Crystal & Space group & Functional & Remark & Computed band gap [eV] \\
\hline
InGa2AlSb3As & P1 & HISS & - & 1.3 \\
Ag3 O4 U1 & #139 & HSE06 & doubtful & 0.2 \\